* V_As + 2H defect close to the interface of Al2O3 on In0.5Ga0.5As(001) with cation termination, 2.0 Å from interface 1 into the In0.5Ga0.5As, whose upper (001) face is cation-terminated and abuts Al2O3: TASK (remark: one site in one model; includes a wider rearrangement of the stack; the same calculation in HSE06 missed its lab check) trap energy ET − EV for the +1/-1 transition, with respect to the In0.5Ga0.5As valence band 0.49 eV
* Ga on As's site near the interface of pseudomorphic In0.5Ga0.5As on InP(001), 3.8 Å into the In0.5Ga0.5As from interface 1, at a site bonded to 2 Ga + 2 In: HISS (remark: one site in one model; one charge is only metastable; the same calculation in HSE06 missed its lab check) trap energy ET − EV for the +2/+1 transition, with respect to the In0.5Ga0.5As valence band -0.25 eV, trap energy ET − EV for the -1/-2 transition, with respect to the In0.5Ga0.5As valence band 0.91 eV